DFT results

When the Al_{Zr}-W_{Hf} complex in ordered Hf₀.₅Zr₀.₅O₂ (Pc) (polar orthorhombic phase, Hf and Zr in alternate (001) planes, charge +1, atom: W with 7 O at 1.85 to 2.24 Å, part of the defect) is calculated with r²SCAN ΔSCF (remark: such values missed their lab check, which had only other elements), the W 4f core-level binding energy shift relative to substitutional W on the Hf site in charge state +2 is -0.30 eV, the W 4f initial-state CLS vs. W_Hf (q = +2) is -0.33 eV and the final-state screening term in ΔEB(W 4f) relative to W_Hf(q = +2) is 0.03 eV.